Computed values

## monoclinic ZnAl2Se2S2 (space group C2, #5)
the study of doping limits (r²SCAN+rVV10, against HSE06's band edges) results
n-type doping limit below the conduction-band bottom: 0.53 eV
p-type doping limit above the valence-band top: 0.98 eV

## tetragonal Cd2SnS4 (space group I-42m, #121)
r²SCAN results
formation energy: -0.6 eV/atom

## monoclinic CsAsSe3 (space group P21, #4)
DD-RSH-CAM with spin-orbit coupling results
computed excess of the least direct gap over the band gap by DD-RSH-CAM: 0.01 eV

## monoclinic Mg2Zr3O8 (space group C2/m, #12)
r²SCAN results
electronic permittivity by r2SCAN: 3.77

## Sr3Nb2O7 (space group I4/mmm)
TASK results
computed band gap: 0.0 eV

## rhombohedral Pb5TeS4 (space group R-3m, #166)
r²SCAN+rVV10 results
magnetic moment: 0.0 μB/atom

## orthorhombic BaAg2SnS4 (space group I222, #23)
an optimally tuned hybrid with spin-orbit coupling results
computed band gap: 1.8 eV
experiment: band gap 1.88 eV (orthorhombic, single crystal)

## orthorhombic Sm3Pd2Ge3 (space group Cmcm, #63), (010) slab
r²SCAN results
surface energy: 0.9 J/m2

## monoclinic CdZn2O3 (space group Cc, #9)
HSE06 results
remark: or more
least vertical distance from the electrons' band to the next, near its edge, in HSE06: 3 eV

## cubic Fe3NiSi (space group P213, #198)
r²SCAN results
resistivity times mean free path: 17.6 10⁻¹⁶ Ω m²
resistivity times mean free path, along the best axis: 17.6 10⁻¹⁶ Ω m²
resistivity times mean free path, along the worst axis: 17.6 10⁻¹⁶ Ω m²
spin polarisation of the current, negative for the minority spin: 42 %

## rhombohedral ScSn6Te8 (space group R-3, #148)
r²SCAN+rVV10 results
volume: 34 Å³/atom

## tetragonal LiCuIn2Se4 (space group I-4, #82)
r²SCAN results
volume: 25 Å³/atom

## Sn3Te2Se (space group P-3m1)
PBEsol results
magnetic moment: 0.0 μB/atom

## KIn4Cl5 (space group Immm)
HSE06 results
formation energy: -1.1 eV/atom

## tetragonal Zr3GeO8 (space group I-42m, #121), compare: mixture
PBEsol against the same mixture relaxed again results
energy in PBEsol above the mixture of its competing phases: 2 meV per atom

## SmPtSi (space group I41md)
r²SCAN results
volume: 21 Å³/atom

## MoB3 (space group R-3m)
r²SCAN results
shear modulus: 234 GPa
Young's modulus: 550 GPa

## orthorhombic CoGaGe2 (space group Cmcm, #63), neutral vacancy on the gallium sublattice (V_Ga)
r²SCAN results
change of the net moment by a vacancy: 0.00 μB

## orthorhombic Sn(SCN)F (space group Pnma, #62)
r²SCAN+rVV10 results
magnetic moment: 0.0 μB/atom

## V2WMo (space group Fm-3m)
r²SCAN results
volume: 14 Å³/atom

## tetragonal In2MoO6 (space group P42/mnm, #136), (110) slab
r²SCAN+rVV10 results
semilocal electron affinity: 6.17 eV
semilocal ionisation energy: 7.52 eV

## monoclinic MgFeGe2O6 (space group C2/c, #15)
r²SCAN+U results
shear modulus: 64 GPa
Young's modulus: 165 GPa

## orthorhombic CaAlO(BO3) (space group Ccc2, #37)
r²SCAN+rVV10 results
bulk modulus: 96 GPa

## tetragonal Ga2SbSe (space group P4/mmm, #123)
r²SCAN+rVV10 results
shear modulus: 40 GPa
Young's modulus: 101 GPa